First-principles data

When a Co atom (bonded to 3 C and N, and to 3 Cu of the surface) of intact adsorbed Co(CO)3(NO) on bare Cu(111) (coverage 1.14 per nm²) is calculated with r2SCAN+rVV10, the d_min(Co–C) is 1.77 Å, the Co-C bond length (max) is 1.81 Å, the Co–N bond length is 1.91 Å, the shortest Co–Cu bond length to the surface is 2.48 Å, the d_max(Co–Cu) to the surface is 2.59 Å and the z coordinate relative to the highest non-hydrogen atom of the slab without adsorbate is 2.1 Å.